DFT results

Si substituting for Ga at the As-core vacancy-type Frank partial dislocation in cubic GaAs in F-43m (Burgers vector 1/3⟨111⟩, line along ⟨110⟩, fault plane (111), lowest core structure found, one defect per 16.0 Å of line) was studied in dielectric-dependent r2SCAN hybrid on r2SCAN geometries (remark: the same calculation in r2SCAN missed its lab check in Si; includes the potential of a charged line, which depends on the cell), where its defect–dislocation interaction energy at defect charge q = +1, with attraction counted as positive equals 0.42 eV.